Simulation summary

the aqueous cleavage of the Si-O bond of SiH(GeH3)2-OH (a cluster model of SiGe) by OH⁻, 3 further explicit waters, etchant at 1 mol/L, associative path; LC-ωPBE-D3(BJ)/SMD//B3LYP-D4 (remark: this method missed its lab check; the change with temperature is unreliable); lg(k/s⁻¹) per bond from Eyring theory at 80 °C and c(etchant) = 1 mol/L 3.9